Computed values

Sc$_{7}$Ni$_{2}$S$_{2}$ in No. 44 | r2SCAN | magnetic moment: 0.1 μB/atom